According to HSE06+BSE, MgSc2O4 (space group R3m) has a binding energy of the lowest zero-momentum exciton of 0.814 eV, an E_opt (first bright exciton) of 5.126 eV and a BSE refractive index at 589 nm of 1.949.

At the HSE06+BSE level, Fr2NaGaF6 (space group Fm-3m) shows a binding energy of the lowest zero-momentum exciton of 1.311 eV, an E_opt (first bright exciton) of 6.699 eV and a BSE refractive index at 589 nm of 1.631.

According to HSE06+BSE, AlB2N3 (space group P63mc) (under 4 GPa pressure) has a binding energy of the lowest zero-momentum exciton of 0.392 eV, an E_opt (first bright exciton) of 6.259 eV and a BSE refractive index at 589 nm of 2.178.

According to G0W0+BSE, KInCl3 (space group R3) (+1% (0001) biaxial strain) has a binding energy of the lowest zero-momentum exciton of 0.817 eV, an E_opt (first bright exciton) of 4.038 eV and a BSE refractive index at 589 nm of 1.839.